Na3KBr4 in #65 was studied in r²SCAN+rVV10, where its calculated energy gap equals 4.86 eV.

Cs3(SeO4)2 in C2 was studied in DFT-r2SCAN, where its calculated energy gap equals 1.14 eV.

FeCoAl in P3m1 was studied in DFT-HSE06, where its calculated energy gap equals 0.00 eV.

Within DFT-HSE06, C12H8CuN4O2 in P-1 is found to have a calculated energy gap of 3.30 eV.

Rb3Mg2HgCl9 in P-3m1 was studied in DFT-HSE06, where its calculated energy gap equals 3.52 eV.

Within DFT-HSE06, phosphoryl nitride in #9 is found to have a calculated energy gap of 6.84 eV.

Within DFT-HSE06, GaK2RbAs2 in #72 is found to have a calculated energy gap of 1.08 eV.

Ir3Ta2MgSb3 in #9 was studied in DFT-HSE06, where its calculated energy gap equals 1.53 eV.

TlSr2IO6 in R3 was studied in DFT-HSE06, where its calculated energy gap equals 3.67 eV.

MnIr6Ga5 in Cmmm was studied in DFT-r2SCAN, where its calculated energy gap equals 0.00 eV.

Within DFT-HSE06, Bi2Ba3Sb4 in #12 is found to have a calculated energy gap of 0.00 eV.

Within r²SCAN+rVV10, U2Tl3RbTe6 in #12 is found to have a calculated energy gap of 0.46 eV.

Within r²SCAN+U, UFrBr6 in #166 is found to have a calculated energy gap of 1.82 eV.

MnTaGe in #189 was studied in DFT-r2SCAN, where its calculated energy gap equals 0.00 eV.

Within DFT-r2SCAN, VSr3N3 in #176 is found to have a calculated energy gap of 0.48 eV.

LiHfF5 in C2/c was studied in DFT-HSE06, where its calculated energy gap equals 9.29 eV.

Sn2MgBa3 in #72 was studied in DFT-HSE06, where its calculated energy gap equals 0.56 eV.

SnNpLi2Cl8 in #2 was studied in DFT-HSE06, where its calculated energy gap equals 2.23 eV.

SnIn2SiP4 in #42 was studied in DFT-r2SCAN, where its calculated energy gap equals 0.00 eV.

Within r²SCAN+U, AuNiF5 in #15 is found to have a calculated energy gap of 2.01 eV.

NiSiTe in Pca21 was studied in DFT-HSE06, where its calculated energy gap equals 0.00 eV.

Pd8Fe2Te in #12 was studied in DFT-r2SCAN, where its calculated energy gap equals 0.00 eV.

Within DFT-r2SCAN, Cu2Sr2SbAs in #187 is found to have a calculated energy gap of 0.00 eV.

C24H12Cl4O8S8 in #12 was studied in DFT-HSE06, where its calculated energy gap equals 0.80 eV.